r2SCAN meta-GGA gives the 24 In atoms in amorphous InGaZnO4 (cooled at 270 K/ps) (defect-free, quenched sample 6) (remark: not checked against measurements; a learned potential made the glass) a standard deviation of the initial-state In 1s core-level shift across atoms of 0.29 eV, a lowest initial-state In 1s BE shift relative to the site average of -0.66 eV and a maximum initial-state In 1s CLS (site BE minus the atoms' mean BE) of 0.57 eV.
ωB97M-V//ωB97X-D3(BJ) predicts that the gas-phase dissociative ionization e⁻ + PdMe2 → PdMe⁺ + CH3 + 2 e⁻ (remark: not checked against measurements) has a thermodynamic threshold (T = 0 K) of 9.84 eV.
r2SCAN+rVV10//rev-vdW-DF2 gives CH3C(CH2)CCH adsorbate on Ru/Si-terminated RuSi(110) in the CsCl structure (remark: the same calculation in rev-vdW-DF2 missed its lab check on binding energies) a Gibbs free energy change on adsorption (harmonic) at 200 °C and 10 Pa of -1.15 eV, a Gibbs free energy change on adsorption (harmonic) at 300 °C and 10 Pa of -0.83 eV and a Gibbs free energy change on adsorption (harmonic) at 400 °C and 10 Pa of -0.51 eV.
r2SCAN+rVV10 predicts that wurtzite GaN with Gd on 33.3% of the cation sites ((0001) film at +1% biaxial strain, one quasi-random Ga32Gd16N48 cell) has a mean in-plane Born effective charge of Ga (plane normal to c) of 2.75 e, an average Born effective charge of Ga along the c axis of 2.80 e, a mean in-plane Born effective charge of Gd (plane normal to c) of 3.19 e, an average Born effective charge of Gd along the c axis of 3.50 e, a mean in-plane Born effective charge of N (plane normal to c) of -2.89 e and an average Born effective charge of N along the c axis of -3.03 e.
transition-state theory with Eckart tunneling on ωB97M-V//ωB97X-D3(BJ) gives gas-phase SiH2Cl2 activation by Ni(CO)3 through oxidative addition to yield Ni(SiH2Cl)Cl(CO)3 (remark: this method missed its lab check on rates; may be far slower at low pressure) a log10 of the per-collision reaction probability at 100 °C in the high-pressure limit of -20.3, a log10 of the per-collision reaction probability at 200 °C in the high-pressure limit of -17.2, a log10 of the per-collision reaction probability at 300 °C in the high-pressure limit of -15.2 and a log10 of the per-collision reaction probability at 400 °C in the high-pressure limit of -13.7.
LDA on rescaled PBEsol geometries gives the [1-11]-oriented step edge on the (110) face of MoSi2 (C11b structure, unreconstructed, one layer high, from the vicinal (4 3 -1) surface with terraces 13.7 Å wide, lowest-energy edge termination in PBEsol at midway chemical potentials, whose least coordinated atom is Si with 5 neighbours, stoichiometric) (remark: such dipoles came out smaller than the few measured ones) a step dipole moment per repeat unit (positive when it reduces the work function) of -0.128 D.
ωB97M-V//ωB97X-D3(BJ) gives gaseous Ru(CO)3(NH3)⁺ (cation of: amminetricarbonylruthenium) a spin multiplicity of the lowest electronic state of 2.
r2SCAN meta-GGA predicts that an O atom (bonded to 1 In and 2 Ga; 3.63 Å from the defect) at interstitial H (charge +1; as a hydroxyl; nearest metals Ga at 2.3 Å, Zn at 2.4 Å, Ga at 2.5 Å, Zn at 2.7 Å and Ga at 2.9 Å) in amorphous In-Ga-Zn oxide (In:Ga:Zn = 1:2:1) (remark: not checked against measurements; a learned potential made the glass; without the cell's charged background, about 0.2 eV higher per unit of positive charge; with the core hole its sign may differ) has an O 1s binding energy shift without final-state effects, relative to the O average in the defect-free film of -0.26 eV and an initial-state O 1s core-level binding energy shift relative to the same atom in the defect-free structure of 0.09 eV.
PBE0-D3(BJ) predicts that the gas-phase reaction Si(iBu)4 → SiH(iBu)3 + Me2C=CH2 (remark: not checked against measurements) has a ΔH‡ (298 K), one step of 323.4 kJ mol⁻¹ and a one-step entropy change on activation at 298 K and 1 bar of 6 J/(mol K).
CCSD(T)//ωB97X-D3(BJ) predicts that cleavage of the Mo(CO)3–H bond in gas-phase MoH(CO)3 (remark: not checked against measurements) has a bond dissociation energy (BDE) at 0 K of 1.66 eV.
r2SCAN+rVV10 gives Ti_6 on TiN(111) with the next N plane completely substituted by O (unreacted with the surface) (remark: this method missed its lab check; its magnetic state differs between methods; an idealized termination) an energy of the heaped or upright form less the flat-lying form of 0.28 eV.
PBEsol with a finer k-mesh on r2SCAN+rVV10 geometries gives the TiC/AlN/TiC stack in short circuit ((0001)-oriented wurtzite film, Ti-terminated (111) electrodes) (8 cation planes thick, rock-salt TiC strained to fit the film, abrupt single-domain model) (remark: the same calculation in r2SCAN+rVV10 missed its lab check; includes any change in the interface's bonding) a change in electron barrier height on polarisation reversal (pointing away from the electrode minus towards it) of -0.73 eV.
rev-vdW-DF2 predicts that *TaI2 → *TaI + *I on TaSi2(10-12) (Si-terminated) (remark: this method missed its lab check; the surface itself rearranges) has an activation energy from the adsorbed reactant of 0.27 eV.
HISS predicts that Se on O's site in monoclinic HfO2 in P21/c (on the O site with 4 Hf neighbours at a mean 2.20 Å, net spin 0 μB at charge +4 and 1 μB at charge +3, in a metastable form at charge +3) (remark: it has rearranged away from the named sites; one charge is never the lowest (negative U); an unsure charge correction; the host also self-traps holes; such values missed their lab check) has a full width at half maximum of the emission band at 0 K for hole capture at charge +3 of 0.61 eV.
r2SCAN meta-GGA predicts that an H interstitial near where pseudomorphic Al0.25Ga0.75As meets the (001) face of GaAs (5.6 Å into the Al0.25Ga0.75As from interface 1, bonded to 1 As + 1 Ga at charge +1, bonded to 1 Al at charge -1) (remark: one site in one model; a metastable level in HSE06; the same calculation in HSE06 missed its lab check) has a thermodynamic charge transition level ε(0/-1) referenced to the GaAs valence band maximum of 0.04 eV.
DFT-LDA gives perovskite SrTiO3 with 1 In for Ti and 1 Ta for Ti in 8 formula units (lowest arrangement found, stress-free, space group Cm, pseudocubic axes a ≤ b ≤ c) (remark: the same calculation in r2SCAN+rVV10 missed its lab check; functionals give different space groups; the cell is polar, so this may be a frozen ferroelectric's response; omits the quantum motion that keeps real SrTiO3 non-polar) a frequency of the soft mode polarized along a of 144 cm⁻¹, an ω_soft (E ∥ b) of 32 cm⁻¹, a wavenumber of the soft transverse optical phonon polarised along c of 32 cm⁻¹, a soft-mode fraction of the ionic dielectric constant along a of 0.21, a soft-mode dielectric strength normalised to the sum over all polar phonons (E ∥ b) of 0.58 and a fraction of the c-axis ionic permittivity due to the soft mode of 0.58.
LAK on r2SCAN geometries gives an H atom (neighbours In at 1.71 Å (which has 4 O), Zn at 1.84 Å (3 O); nearest O at 2.58 and 2.58 Å; H at 2.23 Å) at an O vacancy holding two H (charge 0; as two H on metals; the missing O was bonded to 2 In and 2 Zn; nearest metals Zn at 2.1 Å, Zn at 2.2 Å, In at 2.2 Å, In at 2.5 Å and Zn at 3.5 Å) in amorphous In-Ga-Zn oxide (In:Ga:Zn = 1:1:2) (remark: such values missed their lab check, which had only other elements; a learned potential made the glass) a C_Q (e²qQ/h) of ²H of 0.090 MHz and a quadrupolar asymmetry of 0.07.
PBE0-D3(BJ)/SMD//B3LYP-D4 gives the aqueous cleavage of the In-O bond of In(OH)2(H2O)-OIn(OH)2(H2O) (a cluster model of In2O3) by HF2⁻ (3 further explicit waters, etchant at 1 mol/L, a path on which the metal first binds the new group) (remark: this method missed its lab check; the change with temperature is unreliable; the metal has fewer neighbors than in many solids, so may react far more easily than its film; the metal may hold too few waters; ωB97M-V's barriers on metals are below measured ones; forms with a further bridge, which can be much lower, were left out) a log10 of the Eyring rate constant per bond (s⁻¹) at 80 °C and 1 M etchant of 8.6.
HSE06 on r2SCAN geometries gives a Ga atom (bonded to 4 O; 3.82 Å from the defect) at an O vacancy holding two H (charge +2; as one H on metal and a hydroxyl; the missing O was bonded to 2 Ga and 1 Zn; nearest metals Ga at 1.4 Å, Zn at 1.9 Å, Ga at 2.3 Å, Zn at 3.6 Å and Zn at 3.6 Å) in amorphous Ga-Zn oxide (Ga:Zn = 1:5) (remark: such values missed their lab check; a learned potential made the glass; includes a lasting rearrangement of the glass) a NQCC C_Q for Ga-71 of 16.4 MHz.
HSE06 hybrid DFT predicts that an As dangling bond (backed by one As, one Ga and one In) with O in place of the As near the interface of Al2O3 on As-terminated In0.5Ga0.5As(001) (0.9 Å into the In0.5Ga0.5As from interface 1, the upper As-terminated (001) face of In0.5Ga0.5As against Al2O3) (remark: one site in one model) has a spin-only total magnetic moment of the supercell, charge state 0 of 0.00 μ_B, a distance from the O atom to its nearest bonded neighbor, As, in the 0 charge state of 1.793 Å and a q_IAO(O), charge state 0 of -0.84 e.
ωB97M-V//ωB97X-D3(BJ) gives gaseous ZnEt(OH) (name: ethyl(hydroxo)zinc) (remark: the ion is at best metastable) a Zn(4s) character of the attached electron's orbital at the anion's equilibrium geometry of 35 %, a C(2p) character of the attached electron's orbital at the anion's equilibrium geometry of 9 %, an O(2p) character of the attached electron's orbital at the anion's equilibrium geometry of 5 %, a C(2s) character of the attached electron's orbital at the anion's equilibrium geometry of 4 %, a share of the attached electron's orbital in the relaxed anion not accounted for by the isolated atoms' occupied shells of 43 % and an RMS radius of the excess-electron orbital in the relaxed anion of 2.8 Å.
r2SCAN meta-GGA gives a Ga atom (bonded to 4 O; 3.89 Å from the defect) at an O vacancy (charge 0; the missing O was bonded to 2 In and 1 Ga; nearest metals In at 1.7 Å, In at 2.3 Å, Ga at 2.4 Å, Ga at 3.1 Å and Zn at 3.5 Å) in amorphous indium gallium zinc oxide with an atomic ratio of In:Ga:Zn = 3:1:2 (remark: such values missed their lab check; a learned potential made the glass; it may ionize in a larger cell) a NQCC C_Q for Ga-71 of 18.7 MHz and a quadrupolar asymmetry of 0.31.
B2GP-PLYP-D3(BJ)//ωB97X-D3(BJ) gives the gas-phase ion-pair formation e⁻ + PbMe → Pb⁺ + CH3⁻ + e⁻ (remark: not checked against measurements) a thermodynamic threshold (T = 0 K) of 8.57 eV.
a collision-limit estimate on ωB97M(2)//PBE0-D3(BJ) predicts that the gas-phase reaction Sn(NH2)2 → Sn(NH2) + NH2 (remark: not checked against measurements) has a maximum possible log10 k∞ at 200 °C, k∞ in s⁻¹ of -18.0, a maximum possible log10 k∞ at 300 °C, k∞ in s⁻¹ of -11.9 and a maximum possible log10 k∞ at 400 °C, k∞ in s⁻¹ of -7.6.
rev-vdW-DF2//r2SCAN+rVV10 predicts that tetrakis(dimethylamido)hafnium adsorbed on a full inhibitor layer of hexafluoroacetylacetone (enol) (bound by Hhfac → C5HO2F6* + ½ H2; 2.7 per nm²) on clean Cu(111) surface (1.48 nm² cell) (remark: not checked against measurements) has a molecular adsorption energy (negative if bound) of -0.50 eV.
RPBE//r2SCAN+rVV10 gives the reaction Si-H* + Sn(NMe2)4 → Si-Sn(NMe2)3* + HNMe2 (ligand exchange on a hydrogen-ended surface) on Si(100)-(2×1), with one H on each dimer atom (1.18 nm² cell) (remark: not checked against measurements) an activation barrier from the adsorbed state of 0.30 eV, an energy of the transition state above the separated reactants of 0.97 eV, a barrier for the back reaction of the adsorbed products of 0.62 eV and an overall energy barrier including desorption (largest rise from any state to a later one) of 1.01 eV.
RPBE//rev-vdW-DF2 predicts that the elementary reaction Ir(acac)3(ads) → Ir(acac)2(ads) + acac(ads) on the Ir(111) surface (acac: acetylacetonate) (remark: the barrier may be far too high, as the path may not begin at the reactant's lowest pose; DFT didn't follow the whole path) has a transition-state energy referenced to the vapor-phase reactant of 2.80 eV.
DD-PBE0 on HSE06 geometries predicts that a zirconium dopant on a silicon site paired with a missing oxygen atom (ZrSi–VO) in quartz (SiO2) in P3221 (charge -1, spin 1/2, about C1 symmetry, nucleus: Si with 4 O at 1.58 to 1.63 Å, 3.27 Å from the atom with the most spin) (remark: the isotropic part lacks core polarization) has an isotropic hyperfine constant a(²⁹Si) of -19.8 MHz and an anisotropic HF interaction constant b for ²⁹Si (defined by A∥ = a + 2b) of -1.09 MHz.
r2SCAN meta-GGA predicts that an O atom (neighbours Ga at 1.85 Å (which has 4 O), Zn at 1.94 Å (4 O), Zn at 2.08 Å (4 O), Zn at 2.24 Å (4 O); 2.65 Å from the defect) at interstitial H (charge -1; as H on metal; nearest metals Zn at 1.6 Å, Zn at 1.7 Å, Zn at 2.9 Å, Ga at 3.0 Å and Zn at 3.2 Å) in amorphous gallium zinc oxide with an atomic Ga:Zn ratio of 1:2 (remark: not checked against measurements; a learned potential made the glass; usually not the lowest form at this charge; without the cell's charged background, about 0.2 eV higher per unit of positive charge; with the core hole its sign may differ) has an O 1s binding energy shift without final-state effects, relative to the O average in the defect-free film of 0.10 eV and an initial-state O 1s core-level binding energy shift relative to the same atom in the defect-free structure of -0.57 eV.
B2GP-PLYP-D3(BJ)//ωB97X-D3(BJ) gives the gas-phase dissociative electron attachment e⁻ + InMe2(SiCl3) → InMe2 + SiCl3⁻ (remark: not checked against measurements) a thermodynamic threshold (T = 0 K) of -0.01 eV.
r2SCAN molecular dynamics predicts that one impact of a neutral 50 eV Ar atom on amorphous Si3N4 with NH2 and NH (rearranged configuration) (incident along the normal, on a line that passes 1.12 Å from N 4.2 Å below the top and 0.41 Å from Si 5.2 Å below the top, slab at 0 K) (remark: not checked against measurements; one trajectory, not a mean; a learned potential made the glass) has a final count N_broken of broken slab bonds of 0.00.
PBEsol (partly with r2SCAN force constants) + T-matrix and Boltzmann transport predicts that a gallium dopant on an aluminum site (GaAl) in B3 AlP (neutral) (remark: the same calculation in r2SCAN missed its lab check) has a lattice contribution to the thermal conductivity at 300 K with 1 × 10¹⁷ defects per cm³ of 82.6 W m⁻¹ K⁻¹, a lattice thermal conductivity at 300 K for a defect concentration of 1 × 10¹⁸ cm⁻³ of 81.8 W m⁻¹ K⁻¹, a lattice thermal conductivity at 300 K for a defect concentration of 1 × 10¹⁹ cm⁻³ of 75.8 W m⁻¹ K⁻¹, a kph (300 K, defect conc. 1e20 cm⁻³) of 52.7 W m⁻¹ K⁻¹ and a 300 K lattice thermal conductivity at a defect density of 1E21 cm-3 of 23.6 W m⁻¹ K⁻¹.